When half-Heusler HfPtGe is calculated with GLLB-SC, the electron effective mass m* is 0.85 m_0.
When trigonal ordered Cd0.5Zn0.5Te (space group P3m1) is calculated with DFT (PBE), the electron effective mass m* is 0.06 m_0.
We ran DFT (PBEsol) on ScAlO3 (space group R3) (-1% biaxial strain in the (0001) plane) (remark: doubtful: the k-points may have missed a band edge, or a crossing of bands) and found that its electron effective mass m* is 2.58 m_0.
We ran GLLB-SC on monoclinic Br4 Zr1 (space group P2/c) (-1.5% biaxial strain in the (001) plane) (remark: doubtful) and found that its electron effective mass m* is 2.57 m_0.